Simulation summary

| crystal | symmetry | functional | result | measured |
|---|---|---|---|---|
| rhombohedral AgPtB | R-3m | r²SCAN | (ρλ)_max (worst transport axis) 46.7 ×10⁻¹⁶ Ω m² | - |
| orthorhombic ZnPu2Si3 | Fmmm | r²SCAN | calculated electronic band gap 0.00 eV | - |
| NbMn12 | I-4m2 | r²SCAN | mean net atomic charge of Nb from Bader analysis 0.77 e; mean net atomic charge of Mn from Bader analysis -0.06 e | - |
| monoclinic K2U2O7 (potassium diuranate) | P21/c | r²SCAN | energy above the convex hull 0.0 meV per atom; E_coh 6.03 eV per atom; density 6.00 g/cm^3; E_form (SOC) -3.107 eV per atom | K2U2O7 (R-3m): formation enthalpy = -3250.5 kJ/mol (298.15 K, solution calorimetry) |